We ran r2SCAN on Ir on Si's site in Si2CN4 in Aea2 and found that its distance from the Ir atom to its nearest neighbour, N (charge -1) is 2.00 Å, its displacement of the Ir atom from the lattice site (charge -1) is 0.48 Å, its distance from the Ir atom to its nearest neighbour, N (charge -2) is 1.97 Å, its displacement of the Ir atom from the lattice site (charge -2) is 0.79 Å, its distance from the Ir atom to its nearest neighbour, N (charge -3) is 1.93 Å and its displacement of the Ir atom from the lattice site (charge -3) is 0.89 Å.